Calculated properties

Within r2SCAN+rVV10, the reaction Si-H + HCl → Si-Cl + H2 of one molecule with one Si-H bond in amorphous hydrogenated silicon carbonitride (a-SiCN:H) containing 21 at.% hydrogen (Si46N32C26H28 model) (at one 1.5 Å bond picked as typical, with the attacked Si bonded to H at 1.50, C at 1.82, C at 1.84 and C at 1.88 Å, and the leaving H to 1 Si, with the molecule beside it, before it reacts) (remark: the glass is a bond-switching model; other bonds change too) is found to have a d(Si–H) between the attacked and leaving atoms of 1.49 Å, a distance between the attacked Si and the Cl of the molecule of 3.58 Å, a distance of the transferred hydrogen atom from the molecule's chlorine atom of 1.29 Å and a H(leaving)–H(transferred) distance of 2.04 Å.